{"compound": "Rb2Ag2ZrS2Se2", "space_group": "No. 5", "system": "La_{Zr}, 1/4 substitution", "method": "HSE06 hybrid DFT", "calculated widest gap near the Fermi level [eV]": 2.599, "calculated gap between filled and empty levels [eV]": 0.000}